{"formula": "Sc3Hf5N8 (scandium hafnium nitride)", "sg": "R-3m, #166", "case": "isolated Cu solute atom", "xc": "r²SCAN", "Cu solution enthalpy [eV]": 1.74, "solution enthalpy ΔH_sol of Cu at the solid solubility limit [eV]": 1.74, "volume change per Cu solute atom [Å³]": -1.0, "heat of solution at saturation minus that from the element [eV]": 0.00}
{"formula": "CuIn7Nb8F48 (copper indium niobium fluoride)", "sg": "R-3, #148", "xc": "HSE06", "calculated electronic band gap [eV]": 2.19}
{"formula": "Mo6GaGe (molybdenum gallium germanide)", "sg": "Pm-3, #200", "case": "(221)-oriented surface", "xc": "r²SCAN", "surface energy per unit area [J m⁻²]": 2.89}
{"formula": "InNb3O9 (indium niobium oxide)", "sg": "C2/c, #15", "xc": "r²SCAN", "calculated electronic band gap [eV]": 4.13}
{"formula": "Y7ScO12 (yttrium scandium oxide)", "sg": "C2/c, #15", "xc": "HSE06", "calculated minimum direct band gap [eV]": 5.57}
{"formula": "InV3O9 (indium vanadium oxide)", "sg": "C2/c, #15", "xc": "DD-r2SCANH with spin-orbit coupling", "calculated electronic band gap [eV]": 5.73}
{"formula": "Ti3Cu2", "sg": "I4/mmm", "case": "(110) surface", "xc": "r²SCAN", "H adsorption energy (r2SCAN) [eV]": -0.93, "Cl adsorption energy (r2SCAN) [eV]": -2.99, "difference in adsorption energies (H minus Cl) at the r²SCAN level [eV]": 2.06}
{"formula": "PdGeS3", "sg": "C2/m", "case": "Ga on Ge's site", "xc": "the study of a defect (r2SCAN+rVV10, against HSE06's band edges)", "mid-gap defect formation energy in the most favourable chemical-potential limit [eV]": 0.55}
{"formula": "Zr2InC MAX phase", "case": "neutral V_C", "xc": "r²SCAN", "change in net magnetic moment per vacancy [Bohr magnetons]": 0.00}
{"formula": "Au-Al compound Au4Al", "sg": "P2_13, #198", "xc": "r²SCAN", "lowest antisite pair formation energy [eV]": 0.71}
{"formula": "Hf5CN4", "sg": "R-3m, #166", "case": "isolated W solute atom", "xc": "r²SCAN", "E_sol(W_Hf) [eV]": 1.11, "solution energy of W on the Hf site at saturation [eV]": 1.11, "change in supercell volume on replacing one hafnium atom with tungsten [Å³]": -3.6}
{"formula": "RhGeTe", "sg": "Pbca, #61", "xc": "r2SCAN+rVV10", "net spin moment [μ_B/atom]": 0.00}